Q: What does DFT-r2SCAN give for monoclinic (P21/c) Hf0.5Zr0.5O2 with Mg on 6.25% of the cation sites and compensating vacancies on 3.12% of the O sites (clamped to the polar phase's (001) plane at +2% biaxial strain, in its own lowest orientation, one quasi-random Hf15Zr15Mg2O62 cell) (remark: not checked against measurements)?
A: The energy difference from the polar Pca2_1 film, E − E_film(Pca2_1) is -86.7 meV per formula unit.

Q: What does DFT-PBEsol give for vacancy-compensated Gd-doped HfO2 (monoclinic, P21/c) with 6.25% Gd on cation sites and 1.56% vacancies on O sites (epitaxial constraint: polar phase (001), biaxial strain 0%, orientation of lowest energy for this phase, 1 SQS, Hf30Gd2O63) (remark: not checked against measurements)?
A: The energy difference from the polar Pca2_1 film, E − E_film(Pca2_1) is -37.7 meV per formula unit.